Simulation summary

compound  case  method  remark  lower limit of log_10[R_uptake(Cu(111))/R_uptake(AlN)] at 150 °C  lower limit of log_10[R_uptake(Cu(111))/R_uptake(AlN)] at 250 °C  lower limit of log_10[R_uptake(Cu(111))/R_uptake(AlN)] at 350 °C  log10(uptake rate on Cu(111) / uptake rate on AlN) at 150 °C, upper limit  log10(uptake rate on Cu(111) / uptake rate on AlN) at 250 °C, upper limit  log10(uptake rate on Cu(111) / uptake rate on AlN) at 350 °C, upper limit
bare Cu(111) versus AlN(0001), with NH2 on three in four of the top Al atoms and NH3 on the rest  initial uptake of dichlorobis(cyclopentadienyl)hafnium with no inhibitor, precursor at 10 Pa  transition-state theory on optB88-vdW//r²SCAN+rVV10 (no better than guessing on published processes)  r2SCAN+rVV10 missed its lab check on sticking probabilities; first steps on ideal surfaces, not a film's selectivity; the limits are for a further step that takes 1 s or no time; this approach missed its lab check on selectivity; uptake on AlN may be too high; uptake on Cu(111) may be too high  8.2  4.0  3.0  15.4  12.1  9.9